## antifluorite potassium telluride
PBE results
calculated electronic band gap: 2.2 eV